Within r2SCAN+rVV10, a (211)-oriented surface of Zr14NbAg2Hg2Sn (P42/m) is found to have an electron work function of 3.62 eV.
A (211)-oriented surface of C15 HfCo2 was studied in r²SCAN, where its electron work function equals 4.14 eV.
The (110) surface of ScNbN (P4/nmm) was studied in r²SCAN, where its electron work function equals 3.45 eV.
Within PBEsol, a (11-23)-oriented surface of corundum-type titanium(III) oxide is found to have an electron work function of 2.97 eV. Experimentally, Ti2O3 (R-3c) has a work function of 3.9 eV (single crystal, (10-12) face, UHV cleaved).
The (101) surface of TaW2Pd (P42/mmc) was studied in r²SCAN, where its electron work function equals 4.15 eV.
A (001)-oriented surface of MnFe2B (Pnma) was studied in r²SCAN, where its electron work function equals 4.02 eV.
A (101)-oriented surface of TiVGa6 (P4/mmm) was studied in r2SCAN+rVV10, where its electron work function equals 4.48 eV.
The (210) surface of WSi (P213) was studied in r²SCAN, where its electron work function equals 4.64 eV.
A (10-10)-oriented surface of ordered W1.5Mo1.5Al (R32) was studied in r²SCAN, where its electron work function equals 4.36 eV.
Within r²SCAN, a (01-12)-oriented surface of Mg2Ni3Cu (R-3m) (no spin) is found to have an electron work function of 4.10 eV.
Within r2SCAN+rVV10, a (150)-oriented surface of Ba3Bi2O (Cmcm) is found to have an electron work function of 2.98 eV.
The (010) surface of Ta2Mo16H3Te24 (P-1) was studied in r²SCAN, where its electron work function equals 4.97 eV.